First-principles data

When the gas-phase dissociation MgCp(tBu) → Mg(tBu) + Cp is calculated with B2GP-PLYP-D3(BJ)//ωB97X-D3(BJ) (remark: not checked against measurements), the BDE at 0 K is 3.57 eV.